Q: What does r2SCAN meta-GGA give for the point defect V(Zr)⁰ in a sheet of zirconium(I) chloride (ZrCl) (36 atoms per supercell)?
A: The height between the outermost atoms is 6.205 Å, the mean outward shift of the defect site's first shell of neighbours is -0.056 Å and the largest shift of a host atom is 0.137 Å.

Q: What does HSE06 hybrid DFT give for the point defect V(P)⁰ in a sheet of ZnPS₃ (30 atoms per supercell)?
A: The height between the outermost atoms is 4.484 Å, the mean outward shift of the defect site's first shell of neighbours is -0.387 Å and the largest shift of a host atom is 1.876 Å.

Task: estimate the DFT (PBEsol) result for a (100)-cut slab of Ba₂OHI (~12 Å thick, indexed on the ordered crystal's axes, outermost Ba replaced by Ca).
Answer: height between the outermost atoms 9.856 Å and distance from a replaced site to the nearest atom of the rest of the film 2.159 Å

Task: estimate the DFT (PBEsol) result for a (110) film of Ba2AuP (about 8 Å thick (on the ordered crystal's own axes)) (remark: doubtful).
Answer: height between the outermost atoms 5.444 Å

Q: What does HSE06 hybrid DFT give for a neutral Se-on-S antisite (site 2 of 5) in a sheet of Hf2SnS5Se (27-atom cell)?
A: The height between the outermost atoms is 3.236 Å, the mean outward shift of the defect site's first shell of neighbours is 0.016 Å and the largest shift of a host atom is 0.059 Å.

Q: What does HSE06 hybrid DFT give for the point defect Sb(Te)⁰ (3-fold site) in a sheet of Bi₂Sb₂Se₃Te₃ (20 atoms per supercell)?
A: The height between the outermost atoms is 7.804 Å, the mean outward shift of the defect site's first shell of neighbours is -0.101 Å and the largest shift of a host atom is 0.394 Å.

Q: What does r2SCAN meta-GGA give for the point defect Ta(Hf)⁰ in a sheet of TaZrHfSe₆ (36 atoms per supercell)?
A: The height between the outermost atoms is 3.250 Å, the mean outward shift of the defect site's first shell of neighbours is -0.024 Å and the largest shift of a host atom is 0.140 Å.

Q: What does HSE06 hybrid DFT give for the point defect Ce(Th) in a sheet of Th₂S₂SeH₂ (25% Ce doping)?
A: The height between the outermost atoms is 7.220 Å, the mean distance from the doped site to its 3 nearest neighbours is 2.277 Å and the change in area per atom is -1.418 %.

Task: estimate the r2SCAN meta-GGA result for a neutral Ge vacancy in a sheet of CuGeO3 (30-atom cell) (remark: not the ground state).
Answer: height between the outermost atoms 6.265 Å, mean outward shift of the defect site's first shell of neighbours 0.129 Å and largest shift of a host atom 3.205 Å

Q: What does HSE06+D3 give for a sheet of TaSe2H (R3m) (2 layers)?
A: The height between the outermost atoms is 10.27 Å and the mean spacing of the layers is 6.789 Å.

Q: What does HSE06 hybrid DFT give for the point defect V(O)⁰ (next to 1 Ge and 2 Pd) in a sheet of Pd₂GeO₆ (27 atoms per supercell)?
A: The height between the outermost atoms is 2.029 Å, the mean outward shift of the defect site's first shell of neighbours is 0.018 Å and the largest shift of a host atom is 0.239 Å.

Task: estimate the r2SCAN+rVV10 result for a neutral Te vacancy (site 1 of 3) in a sheet of PtPdTe3Se (24-atom cell).
Answer: height between the outermost atoms 7.999 Å, mean outward shift of the defect site's first shell of neighbours 0.023 Å and largest shift of a host atom 0.122 Å

Task: estimate the HSE06+D3 result for a freestanding sheet of PH₄I (P4/nmm) (3-layer slab).
Answer: height between the outermost atoms 13.97 Å and mean spacing of the layers 4.591 Å

Q: What does r2SCAN+D3(BJ) give for a freestanding sheet of Li₂HOCl (P4mm) (number of layers: 1)?
A: The height between the outermost atoms is 2.996 Å and the lattice constant a is 3.784 Å.

Task: estimate the HSE06 hybrid DFT result for a neutral Sn vacancy (6-fold site) in a sheet of Sn2S3 (30-atom cell).
Answer: height between the outermost atoms 4.670 Å, mean outward shift of the defect site's first shell of neighbours 0.210 Å and largest shift of a host atom 1.601 Å

Q: What does HSE06 hybrid DFT give for the point defect V(S)⁰ (next to 2 Al and 1 Ga) in a sheet of AlGaS₃ (20 atoms per supercell)?
A: The height between the outermost atoms is 6.645 Å, the mean outward shift of the defect site's first shell of neighbours is -0.001 Å and the largest shift of a host atom is 0.500 Å.

Task: estimate the DFT (PBEsol) result for a neutral S vacancy (site 1 of 3) in a sheet of MnNb2S6 (27-atom cell) (remark: not the ground state).
Answer: height between the outermost atoms 3.613 Å, mean outward shift of the defect site's first shell of neighbours 0.185 Å and largest shift of a host atom 0.277 Å

Q: What does r2SCAN meta-GGA give for the point defect S(As)⁰ in a sheet of MnAsS₄ (36 atoms per supercell)?
A: The height between the outermost atoms is 2.716 Å, the mean outward shift of the defect site's first shell of neighbours is -0.044 Å and the largest shift of a host atom is 0.054 Å.

Q: What does HSE06 hybrid DFT give for a neutral V vacancy in a sheet of VPO5 (28-atom cell)?
A: The height between the outermost atoms is 2.216 Å and the largest shift of a host atom is 1.561 Å.

Q: What does r2SCAN meta-GGA give for Sb substituting for W (next to 4 S and 2 Se) in a sheet of WSSe (12.5% Sb)?
A: The height between the outermost atoms is 3.287 Å, the mean distance from the doped site to its 6 nearest neighbours is 2.665 Å and the change in area per atom is 5.962 %.

Q: What does DFT (PBEsol) give for a neutral Sn-on-Ti antisite in a sheet of ZrTiSnS6 (36-atom cell)?
A: The height between the outermost atoms is 2.965 Å, the mean outward shift of the defect site's first shell of neighbours is 0.117 Å and the largest shift of a host atom is 0.146 Å.

Q: What does HSE06 hybrid DFT give for a neutral As-on-S antisite in a sheet of SiAsS (36-atom cell)?
A: The height between the outermost atoms is 3.087 Å, the mean outward shift of the defect site's first shell of neighbours is -0.029 Å and the largest shift of a host atom is 0.108 Å.

Task: estimate the r2SCAN+D3(BJ) result for a neutral Te-on-Se antisite (site 3 of 3) in a sheet of Pt2Se3Te (24-atom cell).
Answer: height between the outermost atoms 8.643 Å, mean outward shift of the defect site's first shell of neighbours 0.021 Å and largest shift of a host atom 0.092 Å

Task: estimate the HSE06 hybrid DFT result for the point defect Ge(As)⁰ (site 4 of 4) in a sheet of germanium diarsenide (GeAs₂) (48 atoms per supercell).
Answer: height between the outermost atoms 6.022 Å, mean outward shift of the defect site's first shell of neighbours 0.075 Å and largest shift of a host atom 0.094 Å